Compound & Space group & System & Theory & Remark & Result \\
\hline
wurtzite GaN & P6₃mc & B_Ga-Mg_Ga pair, charge 0, spin 1/2, about C1 symmetry, nucleus: N with 4 Ga at 1.94 to 1.96 Å, 2.97 Å from the atom with the most spin & DD-PBE0 on HSE06 geometries & - & isotropic part of the nitrogen-14 hyperfine tensor 3.97 MHz; ¹⁴N anisotropic hyperfine constant b (A∥ = a + 2b) 2.64 MHz; ¹⁴N quadrupole coupling constant e²qQ/h 0.19 MHz; ∫(ρ↑ − ρ↓) dV over the atom's Voronoi cell 0.046 electrons \\
wurtzite AlN & - & Sc_Al-Nᵢ pair, charge 0, spin 1/2, about Cs symmetry, nucleus: N with 1 N at 1.34 Å, 2 Al at 1.81 to 2.03 Å and 1 Sc at 2.08 Å, part of the defect and with the most spin, mean of 2 alike & HSE06 & - & isotropic part of the nitrogen-14 hyperfine tensor 16.9 MHz; ¹⁴N anisotropic hyperfine constant b (A∥ = a + 2b) 22.0 MHz; ¹⁴N quadrupole coupling constant e²qQ/h -4.15 MHz; asymmetry parameter η 0.30; ∫(ρ↑ − ρ↓) dV over the atom's Voronoi cell 0.406 electrons; s contribution to the site's PAW-sphere spin magnetisation 0.011 electrons \\
sinoite (Si₂N₂O) & - & Al_Si-N_O pair, charge 0, spin 1, about C1 symmetry, nucleus: N with 2 Si at 1.69 Å and 1 Al at 1.79 Å, 2.89 Å from the atom with the most spin, mean of 2 alike & PBEsol on HSE06 geometries & - & isotropic part of the nitrogen-14 hyperfine tensor 3.50 MHz; ¹⁴N anisotropic hyperfine constant b (A∥ = a + 2b) 2.17 MHz; ∫(ρ↑ − ρ↓) dV over the atom's Voronoi cell 0.085 electrons \\
monoclinic ZrO2 & P21/c & N on O's site next to N on O's site, charge +2, spin 1, on the O site with 3 Zr at a mean 2.09 Å and the O site with 3 Zr at a mean 2.09 Å, about C1 symmetry, nucleus: N with 1 N at 1.26 Å and 3 Zr at 2.29 to 2.38 Å, part of the defect, 1.26 Å from the atom with the most spin & DD-PBE0 on HSE06 geometries & the ground state is unsure & isotropic part of the nitrogen-14 hyperfine tensor 8.21 MHz; ¹⁴N anisotropic hyperfine constant b (A∥ = a + 2b) -9.46 MHz; ¹⁴N quadrupole coupling constant e²qQ/h -1.46 MHz; ∫(ρ↑ − ρ↓) dV over the atom's Voronoi cell 0.729 electrons \\
β-Si₃N₄ & - & vanadium replacing silicon, charge 0, spin 1/2, about Cs symmetry, nucleus: N with 2 Si at 1.71 to 1.72 Å and 1 V at 1.84 Å, 1.84 Å from the atom with the most spin, mean of 3 alike & PBEsol on HSE06 geometries & - & isotropic part of the nitrogen-14 hyperfine tensor -5.49 MHz; ¹⁴N anisotropic hyperfine constant b (A∥ = a + 2b) -1.24 MHz; ¹⁴N quadrupole coupling constant e²qQ/h 0.75 MHz; ∫(ρ↑ − ρ↓) dV over the atom's Voronoi cell -0.002 electrons \\
BN & F-43m & S on N's site next to a vacancy of B, charge -1, spin 1/2, about C3v symmetry, nucleus: N with 4 B at 1.57 Å, 2.87 Å from the atom with the most spin, mean of 3 alike & HSE06 & - & isotropic part of the nitrogen-14 hyperfine tensor 4.06 MHz; ¹⁴N anisotropic hyperfine constant b (A∥ = a + 2b) 1.09 MHz; ¹⁴N quadrupole coupling constant e²qQ/h 0.21 MHz; asymmetry parameter η 0.67; ∫(ρ↑ − ρ↓) dV over the atom's Voronoi cell 0.018 electrons; s contribution to the site's PAW-sphere spin magnetisation 0.002 electrons \\